Simulation summary

Task: estimate the RPBE on rescaled r2SCAN geometries result for the bound Br–vacancy pair, with the vacancy on the Rh site, in cubic rhodium aluminide (RhAl) (#221) (Br adjacent to 8 Al and 6 Rh, including the cost of creating the Rh vacancy, relative to gas-phase Br₂ and pure rhodium) (remark: not checked against measurements).
Answer: solution energy without ZPE correction 5.78 eV and E_sol incl. r2SCAN ZPE 5.79 eV

Task: estimate the r2SCAN+rVV10 result for F-adsorbed Ir(100) (θ = 6.8 F/nm², initially adsorbate-free surface) (1.18 nm^2 surface supercell) (remark: this method missed its lab check on level shifts).
Answer: E_vac − EF 6.29 eV and work function change relative to the unmodified surface 0.56 eV

Q: What does HSE06 on r2SCAN+rVV10 geometries give for tetragonal ZrO₂ (P42/nmc) doped with carbon on 1.56% of the anion sites, charge-balanced by oxygen vacancies on 1.56% of the O sites (relaxed lattice, Zr₃₂CO₆₂ simulation cell) (remark: not checked against measurements)?
A: The highest occupied state relative to that of the ferroelectric Pca2_1 phase (anion alignment) is 0.12 eV and the ΔE_CBM vs polar Pca21 phase (anion alignment) is 0.32 eV.

Task: estimate the harmonic transition-state theory on optB88-vdW//rev-vdW-DF2 result for CH₃NH* → CH₃* + NH* on Pt(111) (remark: the same calculation in rev-vdW-DF2 missed its lab check on barriers).
Answer: log10 of the forward rate coefficient in s⁻¹ at 200 °C -5.2, log10 of the forward rate coefficient in s⁻¹ at 300 °C -1.9, log10 of the forward rate coefficient in s⁻¹ at 400 °C 0.4 and log10 of the reverse rate constant in s⁻¹ at 300 °C, per site at unit coverages -5.3

Task: estimate the rev-vdW-DF2 result for the band of the O-H stretch of OH bonded to Si (one mode per cell) at the reacting site after the step O-HfI3* + H2S → O-HfI2(SH)* + HI (earlier: HfI4 binds at O-H and loses I as HI) on α-cristobalite SiO₂(101) with a single-silanol density of 4.9 nm⁻² (supercell cross-section 1.6 nm²) (remark: not checked against measurements; the product may have lower forms).
Answer: per-cell infrared absorption intensity for light polarized normal to the surface 2.3 km/mol

Q: What does PBEsol ΔSCF on r2SCAN+rVV10 geometries give for a Cl atom (in AlCl2; bonded to Al; one of 2 alike) of the adsorbed product of the step Si-H* + AlCl3 → Si-AlCl2* + HCl on Si₀.₅Ge₀.₅(100)(2×1) surface with one hydrogen atom bonded to each end of every dimer (coverage 0.82 × 10¹⁴ cm⁻²) (remark: not checked against measurements; one random arrangement of the alloy; the product may have lower forms)?
A: The Cl 2p3/2 binding energy shift relative to Cl bonded to Al in gas-phase AlCl₃ is -2.30 eV.

Task: estimate the rev-vdW-DF2 result for the band of the C-C stretch of CH3 bonded to C (mixed with the rock of CH3 bonded to C; the higher in wavenumber of 2 such; 2 modes per cell) at the reacting site after the step N-H* + Hf(NEtMe)4 → N-Hf(NEtMe)3* + HNEtMe on (10-10) surface of AlN with one NH₂ group bonded to each outermost aluminum and one hydrogen atom to each outermost nitrogen (supercell cross-section 0.9 nm²) (remark: not checked against measurements; the product may have lower forms).
Answer: per-cell infrared absorption intensity for light polarized normal to the surface 1.5 km/mol

Q: What does r2SCAN+rVV10 give for the reaction CoCp(CO)2 → Co(C5H5)(CO)* + CO (neutral ligand's displacement) on hydroxylated monoclinic HfO2(-111), with 2.3 terminal OH and 2.3 bridging OH per nm² (1.31 nm² cell) (remark: not checked against measurements)?
A: The adsorption energy before reaction (negative if bound) is -1.06 eV, the E_rxn (separated products vs. separated reactants) is 0.71 eV, the energy change from the separated reactants to the separated products, at the energetically preferred site found is 0.49 eV, the reaction energy from separated reactants to adsorbed products, before desorption is 0.04 eV and the E_des (product) is 0.67 eV.